Calculated properties

We ran SevenNet-0 (machine-learned potential) on Li2ZnSiTe4 (space group P1) and found that its enthalpy of formation is -0.5 eV per atom.
We ran DFT-r2SCAN on trigonal Co10 Nb1 W1 (space group P312, no. 149) (at 4.5 GPa) and found that its atomic volume is 11 Å³/atom.
We ran LDA (VWN) on orthorhombic Al1 Mg2 Si2 (space group Immm, no. 71) and found that its density of electronic states g(E) within roughly 0.2 eV on either side of the Fermi level is 0.356 states/eV per atom.
When tetragonal As1 La2 N1 (space group P4/mmm, no. 123) (uniaxial [110] strain of +1.2%) is calculated with DFT-r2SCAN, the ⟨ε_⊥⟩ is -0.209 %.
When LaYSbP (space group R3m) is calculated with DFT-HSE06, the lowest zone-center optical phonon frequency (negative if imaginary) is 103.0 cm^-1.
When rhombohedral F2 Ni1 Pt1 (space group R-3m, no. 166) ((0001) biaxial strain, ε = +2.4%) is calculated with DFT (LDA), the net magnetic moment μ is 0.5 μ_B/atom.
We ran r²SCAN+D3(BJ) on cubic Kr (space group Fm-3m, no. 225) ((111) biaxial strain, ε_∥ = +3%, ε_⊥ = 0) (remark: doubtful) and found that its hole effective mass (harmonic mean over directions) is 2.253 m0.
We ran r²SCAN+D3(BJ) on monoclinic C5H8Te3 (space group C2/c, no. 15) (at 6 GPa) and found that its m_e* is 0.27 m0.